compound	symmetry	theory	remark	highest zone-center phonon frequency [cm-1]
Ti2RuAgAl2	P-6m2	PET-OMAD-S (machine-learned potential)	without LO-TO splitting	340
Zr₂CrAu	Fm3̄m	PET-OMat-S (machine-learned potential)	without LO-TO splitting	178